Simulation summary

When a free-standing HfO₂ slab (parent phase: tetragonal P42/nmc, orientation: (001), cation layers: 2) (hkl relative to a 3.6 Å × 3.6 Å × 5.2 Å cell, unpassivated, symmetry enforced) is calculated with HSE06 on r2SCAN+rVV10 geometries (remark: not checked against measurements; keeps its phase only while its symmetry is held; the k-mesh can miss a band edge), the electron affinity (from the bulk band edge, mean of both faces) is 2.12 eV.
When a single interstitial Ir atom in a-Ta₄N (largest-void insertion with ionic relaxation, mean of the per-site values) is calculated with RPBE on r2SCAN geometries (remark: the same calculation in r2SCAN missed its lab check; a learned potential made the glass; other atoms move most in some hops; single hops understate the barrier to diffusion), the barrier of the easiest single hop is 2.11 eV and the solution energy at the easiest hop's saddle (against bulk Ir) is 0.85 eV.
We ran r2SCAN ΔSCF on HSE06 geometries on an O atom (bonded to 2 Si at 1.61 to 1.62 Å with an angle of 139°; 3.8 Å from the defect's centre; 3.0 Å into the amorphous SiO2 from the interface) at a Si dangling bond (backed by three Si, a centre of the Pb family) with added Cl (charge 0; 0.2 Å into the Si from the interface) in a stack of atomistic model 3 of SiO₂ on the (001) surface of silicon (remark: atoms' shifts narrowly missed their lab check; one small model of the interface) and found that its core-level O 1s binding-energy shift (relative to the mean line inside the amorphous SiO2 without the defect) is -0.29 eV.
When the reaction Sc(Me-amd)2* → Sc(CH3NC(CH3)NCH2)(Me-amd)* + H* on Al/Sc-terminated Al3Sc(111) (Me-amd: N,N'-dimethylacetamidinate) is calculated with optB88-vdW//rev-vdW-DF2 (remark: this method puts whole depositions too far uphill), the reaction energy (each species adsorbed separately) is 0.01 eV.